Formula; Space group; Case; Theory; Remark; Result
Ti2FeNi9; No. 123; -; DFT (r2SCAN); -; "density of states within about 0.4 eV of the Fermi level 0.419 states/eV per atom; spin polarisation near the Fermi level -42.91 %; shear modulus (Hill average) 109.0 GPa; Young's modulus (Hill average) 279.3 GPa; elastic constant C11 310.2 GPa; elastic constant C12 164.0 GPa"
TaW3SSe7; No. 156; -1.5% uniaxial strain along [11-20], other dimensions held; SCAN+rVV10; -; density of states within about 0.4 eV of the Fermi level 0.204 states/eV per atom
WTi3Se8; No. 187; -; vdW-DF2; -; density of states within about 0.4 eV of the Fermi level 0.506 states/eV per atom
Ta6Al7; R-3m; -3% uniaxial strain along [11-20]; DFT (PBEsol); -; "density of states within about 0.4 eV of the Fermi level 0.578 states/eV per atom; energy relative to the unstrained cell 12.79 meV/atom; uniaxial stress, positive in tension -8.869 GPa"
NbPdSi; No. 62; -2.4% biaxial strain in the (010) plane; r²SCAN+SOC; doubtful: the average over energy may be far from the value at the Fermi level itself, and can even change the other way; density of states within about 0.4 eV of the Fermi level 0.528 states/eV per atom
Co11Si5; No. 221; -; DFT (LDA); -; "density of states within about 0.4 eV of the Fermi level 1.289 states/eV per atom; spin polarisation near the Fermi level -56.62 %; largest spin moment on one atom 1.240 μB"
TiFe2In; No. 123; spins 90° spiral; DFT (PBEsol); -; "density of states within about 0.4 eV of the Fermi level 1.132 states/eV per atom; largest spin moment on one atom 0.479 μB; energy relative to the parallel start 8.633 meV per Fe atom"
MnPd4Pt; No. 12; -; PBEsol+SOC; -; "density of states within about 0.4 eV of the Fermi level 1.053 states/eV per atom; largest spin moment on one atom 3.804 μB; largest orbital moment on one atom, in size 0.031 μB"
Pt2NiAgCu8; No. 10; -; hybrid DFT (HSE06); -; density of states within about 0.4 eV of the Fermi level 0.281 states/eV per atom
AgCu2O4; P2/m; -; DFT (PBEsol); -; "density of states within about 0.4 eV of the Fermi level 0.426 states/eV per atom; energy relative to the P-1 order with 67% unlike pairs 28.07 meV/atom"
Al2SbAs; No. 187; -; AM05; -; density of states within about 0.4 eV of the Fermi level 0.329 states/eV per atom
Al3Sb2As; Cmcm; +2.4% uniaxial strain along [001]; DFT (PBEsol); -; "density of states within about 0.4 eV of the Fermi level 0.379 states/eV per atom; energy relative to the unstrained cell 3.494 meV/atom; uniaxial stress, positive in tension 1.941 GPa"